Calculations on the intrinsic stacking fault on (111) in AlSb (#216) (free-hole density of 10×10²⁰ /cm³) with r2SCAN yield an expansion normal to the fault plane of 0.038 Å.
Calculations on a lead substitutional in W (#229) with LAK + defect scattering theory (remark: spin-orbit coupling would change it) yield a dρ_0/dc (c → 0) of 14.0 μΩ cm per at.%.
Calculations on a Ga atom (bonded to 4 O; 3.72 Å from the defect) at an O vacancy (charge +2; the missing O was bonded to 2 In and 2 Zn; nearest metals In at 2.4 Å, Zn at 2.4 Å, In at 2.4 Å, Zn at 2.5 Å and Zn at 3.2 Å) in amorphous InGaZnO$_{4}$ cooled from the melt at 270 K/ps with LAK on r2SCAN geometries (remark: such values missed their lab check; a learned potential made the glass) yield a C_Q (e²qQ/h) of ⁷¹Ga of 18.4 MHz.
Calculations on Ta3B2 (P4/mbm) with optB88-vdW//rev-vdW-DF2 (remark: not checked against measurements) yield a free energy of formation at 200 °C from harmonic phonons of -0.628 eV atom⁻¹, a free energy of formation at 300 °C from harmonic phonons of -0.623 eV atom⁻¹ and a free energy of formation at 400 °C from harmonic phonons of -0.619 eV atom⁻¹.
With RPBE on rescaled r2SCAN geometries, we obtain for a free-standing 1.19 nm thick (111) film of ZrN (#225) (9 atomic planes, both outermost planes Zr, [1$\bar{2}$1] transport at 300 K) (remark: not checked against measurements) a ballistic conductance per unit width of 8.24 G₀/nm, a Sharvin conductance per unit area of 0.533 ×10¹⁵ S/m², a conductance per unit cross section relative to bulk in the ballistic limit of 0.476, a bulk-normalized conductivity (CRTA, same τ as bulk) of 0.196 and a relative contribution of the majority spin channel to the total ballistic conductance of 40 %.
Calculations on the gas-phase dissociation dmamp → CH2NMe2 + Me2CO (parent molecule: 1-dimethylamino-2-methyl-2-propoxyl radical) with B2GP-PLYP-D3(BJ)//ωB97X-D3(BJ) (remark: not checked against measurements) yield a bond dissociation energy D_0 of -0.45 eV.
With ωB97X-D3(BJ), we obtain for gaseous Re(O)Me (name: methyloxorhenium) a net Hirshfeld charge on the Re atom of 0.35 e, a net Hirshfeld charge on the O atom of -0.27 e, a net Hirshfeld charge on the Me ligand of -0.08 e, a Hirshfeld spin density on Re of 1.90, a Hirshfeld spin density on O of 0.04 and a methyl Hirshfeld spin population of 0.06.
Calculations on a single Cu adatom on Ta(110) with Ti in a quarter of its top layer with r2SCAN+rVV10 (remark: this method missed its lab check on metal adatoms; the slab's magnetism may be an artefact; the added element's arrangement is assumed) yield an adatom binding energy relative to the free atom (negative = bound) of -4.105 eV.
With ωB97M-V/SMD//B3LYP-D4, we obtain for the aqueous cleavage of the B-O bond of B(OH)F-OSi(OH)3 (a cluster model of borosilicate glass) by acid hydrolysis with H3O⁺ (3 further explicit waters, etchant at 1 mol/L, associative path) (remark: this method missed its lab check; probably too high, as the hydronium must stay beside the bond) a ΔG‡(25 °C, largest rise from reactants or any earlier minimum) of 58.6 kJ mol⁻¹, a log10 of the pseudo-first-order Eyring rate constant per bond in s⁻¹ at 25 °C and 1 mol/L etchant of 2.5 and a common logarithm of the per-bond second-order rate constant k$_{2}$ in L mol⁻¹ s⁻¹ (Eyring theory, 25 °C, infinite dilution) of 2.5.
Calculations on a C atom (bonded to N and 2 C; C-N 1.37 Å, C-C 1.39 to 1.40 Å) of intact adsorbed benzotriazole on surface of dried amorphous SiO$_{2}$, with exposed Si atoms under strain and 1.4 free OH per square nanometre (θ = 0.69 nm⁻²) with PBEsol ΔSCF on r2SCAN+rVV10 geometries (remark: its lab check passed, but had no case like this; one small patch, and a learned potential made the glass; the surface is metastable, as it has a lower form) yield a binding energy E$_{b}$ of the carbon 1s level with respect to the vacuum level of the surface without adsorbates (calibrated to one measured line) of 293.14 eV.
Calculations on a substitutional lanthanum impurity at the silicon site in 4H-SiC (4H polytype, quasicubic silicon site, -1 charge state, defect density 1 × 10²⁰ cm⁻³, without phonon-electron scattering) with r2SCAN + T-matrix and Boltzmann transport (remark: this method missed its lab check on dopants that give free carriers) yield a mean phonon-defect scattering rate at 2 THz (mass perturbation only) of 1.5 ns⁻¹, a mean phonon-defect scattering rate at 3 THz (mass perturbation only) of 13 ns⁻¹, a mean phonon-defect scattering rate at 4 THz (mass perturbation only) of 120 ns⁻¹, a mean phonon-defect scattering rate at 6 THz (mass perturbation only) of 240 ns⁻¹, a mean phonon-defect scattering rate at 8 THz (mass perturbation only) of 70 ns⁻¹ and a mean phonon-defect scattering rate at 12 THz (mass perturbation only) of 65 ns⁻¹.
With transition-state theory on RPBE with r2SCAN+rVV10's prefactor, we obtain for an isolated Al adatom at an In-alloyed B-type step edge on Al(111) (In in alternate edge sites) (remark: the same calculation in r2SCAN+rVV10 missed its lab check on barriers; the adatom is metastable, as it's lower once it enters or rearranges the surface; the added element's arrangement is assumed) a Γ$_{hop}$ per path for step descent at 25 °C of 25000 s⁻¹, a Γ$_{hop}$ per path for step descent at 100 °C of 1e+06 s⁻¹, a Γ$_{hop}$ per path for step descent at 250 °C of 7.1e+07 s⁻¹ and a Γ$_{hop}$ per path for step descent at 400 °C of 7.4e+08 s⁻¹.